- Fm-3m ScSb(100) on Fm-3m NaBr(100): r2SCAN+rVV10 shortest interatomic distance across the interface 3.02 Å, interfacial dipole 1.55 eV
- Fm-3m ScS(100) on Fm-3m SrO(100), fit 2: r2SCAN+rVV10 shortest interatomic distance across the interface 1.95 Å, interfacial dipole 1.62 eV
- cubic BP(110) on a cubic C(110) substrate: r2SCAN+rVV10 shortest interatomic distance across the interface 1.61 Å
- Pnnm NiSb2(101) on Fd-3m Ge(100): r2SCAN+rVV10 shortest interatomic distance across the interface 2.44 Å, interfacial dipole 0.227 eV
- cubic Pt(110) on an orthorhombic PbBr2(001) substrate, coincidence cell 2: r2SCAN+rVV10 shortest interatomic distance across the interface 2.44 Å, interfacial dipole 0.526 eV
- cubic Al(111) on an orthorhombic BaCO3(100) substrate: r2SCAN+rVV10 shortest interatomic distance across the interface 1.92 Å, interfacial dipole 1.44 eV
- cubic Ti3AlN(100) on a tetragonal SnO2(100) substrate, coincidence cell 3: r2SCAN+rVV10 shortest interatomic distance across the interface 1.79 Å, interfacial dipole -2.11 eV
- Fm-3m Au(100) on Fm-3m NaF(100): r2SCAN+rVV10 shortest interatomic distance across the interface 2.85 Å, interfacial dipole 0.736 eV